[r²SCAN] amorphous indium gallium zinc oxide with an atomic ratio of In:Ga:Zn = 2:3:1, Zn atom (bonded to 4 O; 2.77 Å from the defect) at interstitial H (charge -1; as a hydroxyl; nearest metals Ga at 2.3 Å, Zn at 2.5 Å, Zn at 2.8 Å, Ga at 2.9 Å and In at 2.9 Å) (remark: such values missed their lab check; a learned potential made the glass; it may ionize in a larger cell; metals trap two of the electrons, and in HSE06 such forms are almost never as stable as charge +1): quadrupole coupling C_Q of ⁶⁷Zn = -16.7 MHz, field-gradient asymmetry η = 0.51
[PBEsol on HSE06 geometries] orthorhombic HfO2 [Pca2_1], lutetium atom occupying a hafnium lattice site, charge +1, spin 1, about C1 symmetry, nucleus: Hf with 7 O at 2.05 to 2.21 Å, 2.16 Å from the atom with the most spin (remark: a lower, rearranged state exists; the electron may be partly the host's own): net spin on the atom (in its Voronoi cell) = -0.011 electrons